DFT results

[HSE06] rhombohedral HgZn4Te5 (space group #160), under 1 GPa pressure: mean atomic volume = 29.6 Å3/atom
[r2SCAN] cubic V6RhGa (space group #200): mean atomic volume = 13.4 Å3/atom
[PET-MAD-S 1.6 (machine-learned potential)] Al2GaB6 (space group R-3m): mean atomic volume = 8.7 Å3/atom
[r2SCAN] cubic Hf2RuRh (space group #225): mean atomic volume = 17.0 Å3/atom
[HSEsol] rhombohedral Ba2Co2Zn (space group #166): mean atomic volume = 30.5 Å3/atom
[PBEsol] hexagonal PdIn (space group #194): mean atomic volume = 19.8 Å3/atom
[rSCAN] rhombohedral RbSbTe2 (space group #166): mean atomic volume = 37.7 Å3/atom
[r2SCAN+rVV10] tetragonal BaMgO2 (space group #129): mean atomic volume = 14.9 Å3/atom
[GFN1-xTB (tight binding)] hexagonal GeSiC2 (space group #187), ε_[1-100] = +1%, uniaxial (remark: doubtful: it relaxed to a cell whose proportions differ from the given one's by over 8%): mean atomic volume = 18.3 Å3/atom
[rev-vdW-DF2] rhombohedral Ba2NF (space group #166), under 6 GPa pressure: mean atomic volume = 21.1 Å3/atom
[PET-OMat-S (machine-learned potential)] tetragonal Mg2Cd3Te5 (space group #119), ε_[100] = +0.8%, uniaxial: mean atomic volume = 35.7 Å3/atom
[SevenNet-0 (machine-learned potential)] rhombohedral Pb4SSe2Te (space group #160), under 4 GPa pressure: mean atomic volume = 28.3 Å3/atom